[PET-OMat-S (machine-learned potential)] Mg2PbCu2In2 in C2/m (remark: doubtful: the cell and its end members may not have kept one structure): E_mix (ref. Mg3Cu2In2 and Pb3Cu2In2, both Cmmm) = -14.98 meV/atom